Formula	Symmetry	System	Method	Remark	Result
Au3Cu5Sn8	Pm	+3% uniaxial strain parallel to [001]	BLYP	-	density of states within about 0.4 eV of the Fermi level 0.333 states/eV per atom
PtPdSi2	Cc	-	DFT (PBE)	-	density of states within about 0.4 eV of the Fermi level 0.262 states/eV per atom
Fe2CoPd	Pmmm	-0.5% (010) biaxial strain	DFT (PBEsol)	-	density of states within about 0.4 eV of the Fermi level 0.798 states/eV per atom; spin polarisation near the Fermi level -57.77 %; largest spin moment on one atom 2.786 μB; energy relative to the unstrained cell 0.275 meV/atom; mean in-plane stress, positive in tension -0.818 GPa
InVTe4	P21/m	ISPIN = 1	LDA (VWN)	-	density of states within about 0.4 eV of the Fermi level 0.768 states/eV per atom
AlI	C2/m	-	rev-vdW-DF2	-	density of states within about 0.4 eV of the Fermi level 0.282 states/eV per atom
WMoNi3Al7	P312	-	DFT (PBE)	-	density of states within about 0.4 eV of the Fermi level 0.595 states/eV per atom
Ba2LaCu3O7	Pmmm	-1% (001) biaxial strain	DFT (PBEsol)	-	density of states within about 0.4 eV of the Fermi level 0.403 states/eV per atom
InBP2	P3m1	-	DFT-LDA	-	density of states within about 0.4 eV of the Fermi level 0.375 states/eV per atom
InCuS	Pma2	-	DFT-LDA	-	density of states within about 0.4 eV of the Fermi level 0.199 states/eV per atom
Ge2BiGa3Se8	C222	-	DFT-LDA	-	density of states within about 0.4 eV of the Fermi level 0.310 states/eV per atom
ordered Ni2Ge0.25Si0.75	Imm2	under 6 GPa pressure	rev-vdW-DF2	-	density of states within about 0.4 eV of the Fermi level 0.492 states/eV per atom
Zr5CuPb3	P63/mcm	-0.5% (0001) biaxial strain	DFT (PBE)	-	density of states within about 0.4 eV of the Fermi level 0.785 states/eV per atom; energy relative to the unstrained cell 0.778 meV/atom; mean in-plane stress, positive in tension -1.206 GPa
Fe2Pt3	R-3m	ISPIN = 1	PW91	-	density of states within about 0.4 eV of the Fermi level 1.469 states/eV per atom
ZrNb5N6	R32	+4.5% (10-10) biaxial strain, out-of-plane dimension fixed	DFT (PBE)	doubtful: the average over energy may be far from the value at the Fermi level itself, and can even change the other way	density of states within about 0.4 eV of the Fermi level 0.316 states/eV per atom
TaWS2Se2	P3m1	-0.5% biaxial strain in the (0001) plane	PBE+D3(BJ)	-	density of states within about 0.4 eV of the Fermi level 0.347 states/eV per atom; energy relative to the unstrained cell 0.844 meV/atom; mean in-plane stress, positive in tension -1.260 GPa
CuFe2Se4	Fd-3m	-	r2SCAN meta-GGA	-	density of states within about 0.4 eV of the Fermi level 0.562 states/eV per atom; spin polarisation near the Fermi level -60.74 %; largest spin moment on one atom 1.455 μB
Ga5AlN5P	P3m1	+4.5% biaxial strain in the (0001) plane, other dimensions held	PBE+D3	-	density of states within about 0.4 eV of the Fermi level 0.043 states/eV per atom; energy relative to the unstrained cell 52.98 meV/atom; mean in-plane stress, positive in tension 13.23 GPa
HfZr5N6	P-6m2	+2% (10-10) biaxial strain	rSCAN	-	density of states within about 0.4 eV of the Fermi level 0.287 states/eV per atom
ordered Hf0.2Ti0.8Se2	P-3m1	+1.2% (0001) biaxial strain	DFT (PBE)	-	density of states within about 0.4 eV of the Fermi level 0.293 states/eV per atom
TiTa2NbO8	Cmm2	-	LAK	-	density of states within about 0.4 eV of the Fermi level 0.301 states/eV per atom
mu-Mo6Co7	-	-0.8% (0001) biaxial strain	DFT (PBEsol)	-	density of states within about 0.4 eV of the Fermi level 1.171 states/eV per atom; spin polarisation near the Fermi level -4.15 %; largest spin moment on one atom 0.846 μB; energy relative to the unstrained cell 3.205 meV/atom; mean in-plane stress, positive in tension -4.877 GPa
Al8C3Si3	Cm	+2% (001) biaxial strain	DFT (PBE)	-	density of states within about 0.4 eV of the Fermi level 0.189 states/eV per atom; mean in-plane stress, positive in tension 3.638 GPa
Ti2NbCN2	Amm2	+1% (100) biaxial strain	DFT-LDA	-	density of states within about 0.4 eV of the Fermi level 0.392 states/eV per atom
Hf3ScTi4Si8	Pm	+1.6% (001) biaxial strain	DFT (PBEsol)	-	density of states within about 0.4 eV of the Fermi level 0.415 states/eV per atom; energy relative to the unstrained cell 7.590 meV/atom; mean in-plane stress, positive in tension 4.677 GPa
W2Sn2SSe7	P3m1	-	DFT-LDA	-	density of states within about 0.4 eV of the Fermi level 0.291 states/eV per atom
ZrHfMo4N6	P-3m1	-	PW91	-	density of states within about 0.4 eV of the Fermi level 0.366 states/eV per atom
LaMn3Si2	P6/mmm	AFM, alternating (0001) planes	DFT-LDA	-	density of states within about 0.4 eV of the Fermi level 0.991 states/eV per atom; largest spin moment on one atom 1.969 μB; energy relative to the ferromagnetic start 58.26 meV per Mn atom
TiIr3O8	Cmmm	+2% uniaxial strain along [001], other dimensions held	DFT (PBE)	-	density of states within about 0.4 eV of the Fermi level 0.423 states/eV per atom; energy relative to the unstrained cell 6.702 meV/atom; uniaxial stress, positive in tension 9.744 GPa
Co3Pt2Si10	I4/mmm	lattice parameters set to Co3Ni2Si10 values	SCAN	-	density of states within about 0.4 eV of the Fermi level 0.195 states/eV per atom
NbW2MoSe8	Pmm2	-	GFN1-xTB (tight binding)	doubtful: the average over energy may be far from the value at the Fermi level itself, and can even change the other way	density of states within about 0.4 eV of the Fermi level 0.307 states/eV per atom
NbWMo2Se8	Imm2	+1.5% (010) biaxial strain, out-of-plane dimension fixed	PBE+D3(BJ)	doubtful	density of states within about 0.4 eV of the Fermi level 0.256 states/eV per atom
CrTiCN	Cm	+1.2% uniaxial strain parallel to [010]	DFT (PBE)	-	density of states within about 0.4 eV of the Fermi level 0.314 states/eV per atom; largest spin moment on one atom 1.943 μB; energy relative to the unstrained cell 1.847 meV/atom; uniaxial stress, positive in tension 5.441 GPa